DFT results

1. ordered Zr<sub>0.5</sub>Hf<sub>0.5</sub>Ru in Fm-3m: optB88-vdW mean density of states in a window of roughly ±0.2 eV centred on E<sub>F</sub> 0.255 states/eV per atom, mean carrier speed at the Fermi energy 4.360 10⁵ m/s
2. YScAu<sub>2</sub>O<sub>6</sub> in P2/m: rMS-RPBEl calculated min. direct gap 0.737 eV